Simulation summary

With PBE0-D3(BJ)//ωB97X-D3(BJ), we obtain for the gas-phase dissociative ionization e⁻ + TaCl5(C2H4) → TaCl4(C2H4) + Cl⁺ + 2 e⁻ (remark: not checked against measurements) a thermochemical threshold energy at 0 K of 16.36 eV.